Simulation summary

According to r2SCAN meta-GGA, Nb transport along the (10-12)/[1-210] symmetric tilt grain boundary in hexagonal close-packed Ru (remark: this method missed its lab check) has an activation energy including any defect formation (along [1-210]) of 3.89 eV, an activation energy including any defect formation (along [10-1-1]) of 4.51 eV, an activation energy in the easiest direction minus the bulk's of -1.17 eV and an activation energy in the easiest direction minus the bulk's, plus the segregation energy of -1.75 eV.
According to r²SCAN-D4/SMD//B3LYP-D4, wet-chemical Ge-Si bond oxidation in SiGe (GeH(OH)<sub>2</sub>-SiH<sub>3</sub> cluster) by aqueous H<sub>2</sub>O<sub>2</sub> containing HCl (3 further explicit waters, etchant at 1 mol/L, its parts already together, multistep oxidation) (remark: this method missed its lab check; ωB97M-V's barriers for Ge and SiGe are far above those from measured etch rates) has a Gibbs energy barrier at 25 °C (largest rise from the reactants or any minimum reached first) of 63.6 kJ/mol and a log10 of the Eyring rate per bond in s⁻¹ (25 °C, 1 mol/L of preassociated etchant) of 1.6.
According to DFT (PBEsol), polar orthorhombic HfO<sub>2</sub> (space group Pca2_1) with 6.25% of the cations replaced by Ba and 6.25% by W (stress-free, one quasi-random Hf28Ba2W2O64 cell, lowest unconstrained path found for polarization reversal in 32 formula units) (remark: not checked against measurements; the path passes a structure below both polar states; the saddle is unconfirmed) has a switching barrier of 9.6 meV per formula unit.
At the r²SCAN ΔSCF on r²SCAN+rVV10 geometries level, an O atom (in C4H12NO3Si; bonded to O and C) of the adsorbed product of the step O-SiMe2(NMe2)* + O3 → O-SiMe(NMe2)(OOOMe)* (earlier: SiMe2(NMe2)2 binds at O-H and loses NMe2 as HNMe2) on low-cristobalite SiO<sub>2</sub> (101) facet terminated by single silanols at 4.9/nm² (coverage 0.61 per nm²) (remark: not checked against measurements; the product may have lower forms; less sure, as electrons probably drifted into a level that the hole pulls down) shows a core-level O 1s binding-energy shift (relative to O bonded to O in gaseous O3) of -2.31 eV and a final-state (screening) part of the O 1s shift (relative to O bonded to O in gaseous O3) of -1.42 eV.
According to rev-vdW-DF2, the band of the bend of GeH bonded to Ge and two Si (4 modes per cell) at the reacting site after the step H* + H* → H2(g) (with one atom from each of two neighbouring top atoms that aren't dimerised (GeH-H and GeH-H); each site atom also has an outer H) on H-terminated Si(001)-(2×1) (2.4 nm² cell) (remark: not checked against measurements; the product may have lower forms) has an infrared intensity (per cell, field normal to the surface) of 0.2 km/mol.
At the rev-vdW-DF2 level, Cp adsorbed on Al/Cu-terminated θ-CuAl2(101) (remark: this method missed its lab check) shows a formation energy (against CH4(g) and H2(g)) of 5.19 eV.
At the ωB97X-D3(BJ) level, the gas-phase ligand exchange Zr(C2H5)Cl3 + Zn(C2H5)2 → Zr(C2H5)2Cl2 + Zn(C2H5)Cl shows a Zr-Cl distance (reacting bond in the first reactant) of 2.33 Å, a Zr-Cl Mayer bond order (reacting bond in the first reactant) of 1.08, a Hirshfeld charge on the Zr in the first reactant of 0.61 e, a Zn-C distance (reacting bond in the second reactant) of 1.96 Å, a Zn-C Mayer bond order (reacting bond in the second reactant) of 0.97 and a Hirshfeld charge on the Zn in the second reactant of 0.48 e.
According to HSE06 hybrid DFT, a pair made of F on the O site and Ta on the Hf site in ordered Hf<sub>0.5</sub>Zr<sub>0.5</sub>O<sub>2</sub> (space group Pc) (an ordered alloy, in its lowest form at each charge) (remark: not checked against measurements) has a lowest principal value of the elastic dipole (positive if it expands the crystal) (charge -2, Fermi level at the valence band top) of -6.3 eV, a middle principal value of the elastic dipole (positive if it expands the crystal) (charge -2, Fermi level at the valence band top) of 6.3 eV and a highest principal value of the elastic dipole (positive if it expands the crystal) (charge -2, Fermi level at the valence band top) of 16.3 eV.
According to r²SCAN ΔSCF on r²SCAN+rVV10 geometries, an N atom (bonded to C and Ta; accepting an H bond from O) of intact adsorbed Ta(NtBu)(NMe2)3 on hydroxylated α-Al2O3(0001), with 15.3 bridging OH per nm² (coverage 0.73 per nm²) (remark: not checked against measurements) has a core-level N 1s binding-energy shift (relative to N bonded to C and Ta in gaseous Ta(NtBu)(NMe2)3) of -0.93 eV, an initial-state part of the N 1s shift (relative to N bonded to C and Ta in gaseous Ta(NtBu)(NMe2)3) of -0.07 eV and a final-state (screening) part of the N 1s shift (relative to N bonded to C and Ta in gaseous Ta(NtBu)(NMe2)3) of -0.86 eV.
At the r²SCAN+rVV10//rev-vdW-DF2 level, AlCpCl2 adsorbed on Al/Ru-terminated RuAl(110) (remark: the same calculation in rev-vdW-DF2 missed its lab check; an adsorbate's ring lies on the surface, and has nearly left its metal; the slab's lower magnetic state isn't used) shows an adsorption energy (negative if bound) of -3.71 eV and a formation energy (against Al(s), CH4(g), HCl(g) and H2(g)) of 0.50 eV.
According to PBE0-D3(BJ)/SMD//B3LYP-D4 with no outer waters, the aqueous conversion of [As(C3H3O4)2(OH)4]⁻ (octahedral, singlet, ligand bound by 2 carboxyl O, protonated at carboxyl O ×2) to [As(C3H2O4)2(OH)2]⁻ (octahedral, singlet, ligand bound by 4 carboxyl O) (balanced by liquid water; ligand, in any protonation state: malonate) (remark: not checked against measurements) has a standard Gibbs energy change at 25 °C of -25.4 kJ/mol.
According to r²SCAN+rVV10 on r²SCAN geometries, the recoil ejection of SiO from the surface of initially bare β-Si3N4(10-10), then modified (2 N replaced by 3 O: 6.0 per nm²) (kick along the outward normal to the group SiO as a whole with ligands that it shared with its neighbours, which has 3 Si-O and 1 O-Si bonds to the surface and whose Si lies 2.42 Å below the highest atom, 1.32 nm² cell at 0 K) (remark: not checked against measurements) has a frozen-atom removal energy (to take neutral SiO far away with every atom frozen) of 17.55 eV.
At the r²SCAN on HSE06 geometries level, a pair made of O on the N site and O on the N site in h-boron nitride (space group P6<sub>3</sub>/mmc) (at the measured lattice, charge -1, spin 1/2, about C1 symmetry, nucleus: N with 3 B at 1.40 to 1.45 Å, 2.39 Å from the atom with the most spin) (remark: the sign means little, as η is near 1) shows a quadrupole coupling eQVzz/h of ¹⁴N of -0.60 MHz.
According to r²SCAN+rVV10, the reaction GeH3(g) + H* → GeH4(g) (abstraction by a radical) at a surface Ge atom next to Si on H-terminated Si(001)-(2×1) (2.36 nm² cell) (remark: this method missed its lab check on barriers; a barrierless path may exist) has an activation barrier (from the adsorbed state) of 0.02 eV, a transition-state energy (relative to the separated reactants) of -0.19 eV, a reverse barrier (from the adsorbed products) of 0.50 eV and an overall barrier (largest rise from any state to a later one, desorption included) of 0.15 eV.
At the DFT-LDA level, Ca-doped wurtzite ZnS with Ca on 4.17% of cation sites (stress-free, one quasi-random Zn46Ca2S48 cell, single domain) (remark: not checked against measurements) shows a piezoelectric constant e33 of 0.32 C/m², a piezoelectric constant e31 of -0.20 C/m², a piezoelectric constant e15 of -0.13 C/m² and a piezoelectric constant e31,f of a clamped film of -0.32 C/m².
At the r²SCAN+rVV10 level, the band of the Si-O stretch of OH bonded to Si (the lower in wavenumber of 2 such; 3 modes per cell) at the reacting site after the step O-H* + Hf(NMe2)4 → O-Hf(NMe2)3* + HNMe2 on 4H-SiC(0001), with one OH on each top Si atom (1.0 nm² cell) (remark: not checked against measurements; an idealized termination; the product may have lower forms) shows an infrared intensity (per cell, field normal to the surface) of 55 km/mol.
At the HSE06 on r²SCAN geometries level, an O atom (bonded to 3 Ga; 3.76 Å from the defect) at an O vacancy (charge 0; the missing O was bonded to 4 Ga; nearest metals Ga at 1.9 Å, Ga at 1.9 Å, Ga at 2.4 Å, Ga at 2.8 Å and Ga at 3.1 Å) in amorphous In-Ga oxide (In:Ga = 1:5) (remark: such values missed their lab check; a learned potential made the glass; includes a lasting rearrangement of the glass) shows a quadrupole coupling C_Q of ¹⁷O of 4.60 MHz.
At the r²SCAN+rVV10 level, a free-standing (111) film of 6 cation layers cut from polar orthorhombic (Pca21) ZrO2 (polar axis c, with 1 × (OH⁻ added on the positive face and H⁺ added on the negative face), doped with 1 Ge for Zr per 46 Å² cell, dopants in the middle layers) (remark: not checked against measurements; sensitive to the arrangement of H; the k-mesh can miss a band edge) shows an ionisation energy (polarization's positive face) of 6.55 eV, an ionisation energy (polarization's negative face) of 5.79 eV, an electron affinity (polarization's positive face) of 2.75 eV, an electron affinity (polarization's negative face) of 2.00 eV and a calculated band gap (counting any surface states) of 3.79 eV.
According to LAK on r²SCAN geometries, β-Ga<sub>2</sub>O<sub>3</sub>:Nb (C2/m, [Nb] = 6.3×10²⁰ cm⁻³, on 1.67% of Ga sites) (periodic array of neutral dopants, site beside 6 O, at the undoped r2SCAN lattice, site symmetry m, no spin-orbit coupling) (remark: not checked against measurements; dopant states pin the Fermi level, so the carrier count is an estimate) has a Fermi level above the conduction band edge of 0.671 eV.
According to r2SCAN meta-GGA, Si on Sb's site next to a vacancy of Sb in zinc-blende GaSb (space group F-43m) (charge +2, atom: Sb with 4 Ga at 2.60 to 2.69 Å, 4.4 Å from the defect) has a Bader charge of Sb (ground state) of -0.31 e and a change in the Bader charge of Sb (from the perfect crystal) of 0.00 e.
According to r²SCAN+rVV10, tetragonal (P42/nmc) ZrO2 with Ce on 12.5% of the cation sites (clamped to the polar phase's (001) plane at +2% biaxial strain, in its own lowest orientation, one quasi-random Zr28Ce4O64 cell) (remark: this method missed its lab check; the tetragonal cell is distorted, and is tetragonal only on average) has an energy relative to the polar Pca21 film of -2.7 meV per formula unit.
At the transition-state theory on HSE06-D3(BJ)//r²SCAN+rVV10 level, the etch step (*O)2Si(OH)2 + H2O(g) → (*O)Si(OH)3 + *OH (H2O breaking the Si-O back bond; once the site has reacted with 1 H2O) on amorphous Si<sub>2</sub>N<sub>2</sub>O with surface concentrations [NH<sub>2</sub>] = 1.7 nm⁻², [OH] = 3.4 nm⁻² and [NH] = 3.4 nm⁻² (at the Si that starts bonded to O at 1.60, O at 1.63, O at 1.63 and O at 1.63 Å, whose 1.60 Å bond breaks, 1.18 nm² cell) (remark: r2SCAN+rVV10 missed its lab check on barriers; its edge-sharing tetrahedra may be unusually reactive; one patch of a glass that a learned potential made; one site of one small amorphous model; the surface is metastable, as it has a lower form) shows a log10 of the rate of crossing the barrier in s⁻¹ (from the gas at 1 Torr, per free site, 250 °C) of -6.9, a log10 of the rate of crossing the barrier in s⁻¹ (from the gas at 1 Torr, per free site, 600 °C) of -3.6, a log10 of the rate constant of crossing the barrier in s⁻¹ (from the adsorbed state, 25 °C) of -13.8, a log10 of the rate constant of crossing the barrier in s⁻¹ (from the adsorbed state, 250 °C) of -2.7 and a log10 of the rate constant of crossing the barrier in s⁻¹ (from the adsorbed state, 600 °C) of 3.2.
At the RPBE level, indium monoarsenide (space group F-43m) (under a constant hydrostatic pressure of 4 GPa, in tension along [100], other stresses relaxed, stress and strain counted from the hydrostatic state) (remark: past the first instability in r2SCAN) shows a true tensile stress (at 22.5% tensile strain) of 12.0 GPa, a true tensile stress (at 25% tensile strain) of 12.7 GPa, a true tensile stress (at 27.5% tensile strain) of 13.1 GPa, a true tensile stress (at 30% tensile strain) of 13.3 GPa, a true tensile stress (at 31.2% tensile strain) of 13.2 GPa and a true tensile stress (at 32.5% tensile strain) of 12.8 GPa.
According to r2SCAN meta-GGA, a pair made of B on the Ga site and interstitial N in gallium mononitride (charge +2, Cs symmetry, local vibrational mode: the 8th highest of 11, mostly of atoms other than the defect's N and B, in a phonon gap) (remark: its lab check passed, but had no case like this) has a harmonic wavenumber of 488 cm-1 and a harmonic wavenumber (¹⁵N in place of ¹⁴N at the defect's N) of 487 cm-1.